| compound | case | method | remark | s contribution to the local spin moment in the PAW sphere [electrons] | p-projected spin density integrated over the atomic PAW sphere [electrons] | d component of the site-projected spin magnetisation (PAW sphere) [electrons] |
|---|---|---|---|---|---|---|
| non-crystalline InGaZnO4 | In atom (neighbours O at 2.02, 2.05, 2.08, 2.32 and 2.33 Å; nearest metal Ga at 3.13 Å; 5.38 Å from the defect) at an O vacancy (charge +1; the missing O was bonded to 1 Ga and 2 Zn; nearest metals Zn at 1.8 Å, Zn at 2.6 Å, Ga at 3.5 Å, Zn at 3.6 Å and Zn at 3.6 Å) | LAK on r²SCAN geometries | a learned potential made the glass; it may ionize in a larger cell; this form is never the stable one in HSE06 | 0.001 | 0.000 | 0.000 |